Simulation summary

[ωB97M-V//ωB97X-D3(BJ)] gaseous CrO(OH)(OiPr), name: hydroxo(isopropoxo)oxochromium (remark: not checked against measurements): IP_ad = 8.77 eV
[B2GP-PLYP-D3(BJ)//ωB97X-D3(BJ)] gaseous AlMe2(NC4H8), name: dimethyl(pyrrolidino)aluminium (remark: not checked against measurements): IP_ad = 7.44 eV
[r²SCAN-D4//ωB97X-D3(BJ)] gaseous PtCp2, name: bis(cyclopentadienyl)platinum: IP_ad = 5.96 eV
[ωB97M-V//ωB97X-D3(BJ)] gaseous Fe(CO)2(PF3), name: dicarbonyl(trifluorophosphine)iron (remark: not checked against measurements; a ground state's spin is unsure): IP_ad = 6.64 eV